PBEsol gives NbCr<sub>3</sub>Ta<sub>2</sub>C<sub>6</sub> (space group Pmmm) (+1.5% uniaxial strain along [010]) a net magnetization of 0.5 μB per atom.
SCAN gives Cs<sub>4</sub>Sb<sub>3</sub>Br<sub>3</sub> (space group Cm) a calculated band gap of 0.0 eV.